Calculated properties

Compound	Case	Method	Remark	Result
extra O atom at an interstitial site near the amorphous HfO₂/amorphous In₃GaZn₂O₈ interface	1.8 Å into the amorphous In3GaZn2O8 from interface 1, bonded to 1 Hf + 1 In + 1 O at charge +2, bonded to 2 Hf + 1 Zn at charge -2	HISS	one site in one model; its depth differs with its charge; the same calculation in HSE06 missed its lab check	trap energy ET − EV for the 0/-2 transition, with respect to the a-In₃GaZn₂O₈ valence band 2.16 eV
near-interfacial V_O defect with one S atom added, a-Al₂O₃ on a-In₃GaZn₂O₈	a-Al₂O₃ side of interface 1, d = 0.4 Å	hybrid DFT (HSE06)	one site in one model; the passivant doesn't stay bonded at the defect; its depth differs with its charge; this method missed its lab check	trap energy ET − EV for the +4/+2 transition, with respect to the a-In₃GaZn₂O₈ valence band 1.49 eV